GGA-PBEsol predicts that the (111) face of Ca-Cu-In compound CaCu4In [F-43m, No. 216] has a surface energy of 1.23 J/m2.
r2SCAN+U gives the (110) face of MnGeO4 [I41md, No. 109] a surface energy of 1.34 J/m2.
r²SCAN gives the (001) surface of Sc3Hf3N5 [C2/m] a surface energy of 1.99 J/m2.
GGA-PBEsol gives the (100) face of Ca-Au-Ga compound CaAuGa [Pnma, No. 62] a surface energy of 1.04 J/m2.
r²SCAN predicts that the (001) surface of BaTi2O5 [C2] (remark: may be polar) has a surface energy of 1.52 J/m2.
r²SCAN predicts that the (0001) face of CsK2Ho(PO4)2 [P-3m1, No. 164] (remark: may be polar) has a surface energy of 0.81 J/m2.
r2SCAN+rVV10 predicts that the (010) surface of Ga2GeO5 [P-1] has a surface energy of 1.12 J/m2.
r2SCAN+rVV10 predicts that the (301) face of SbSeI [Pnma, No. 62] has a surface energy of 0.22 J/m2.
r²SCAN predicts that the (100) face of strontium palladium germanide Sr2Pd2Ge [Fdd2, No. 43] has a surface energy of 0.86 J/m2.
r2SCAN+rVV10 gives the (11-20) face of Pb4GeTeS4 [R3m, No. 160] a surface energy of 0.55 J/m2.
r²SCAN gives the (102) face of Li2TiTeO6 [Pnn2, No. 34] (remark: may be polar) a surface energy of 1.15 J/m2.
r²SCAN gives the (061) face of Co-Be compound Co2Be3 [Cmcm, No. 63] a surface energy of 2.55 J/m2.